{"compound": "Bi3Rh3O11", "space_group": "P-3m1", "method": "r2SCAN meta-GGA", "heat of formation [eV atom⁻¹]": -1.00}
{"compound": "hafnium nitride", "space_group": "P6_3/mmc, #194", "method": "phonons alone in PBEsol, at 300 K", "electron mean free path at room temperature [nm]": 3.9}
{"compound": "MnP5Si4", "space_group": "P1, #1", "method": "r2SCAN meta-GGA", "bulk modulus B_0 [GPa]": 115}
{"compound": "Al2SiTe", "space_group": "I-42d", "method": "HSE06+D3", "remark": "without LO-TO splitting", "highest-frequency Γ mode without LO–TO splitting [cm-1]": 495}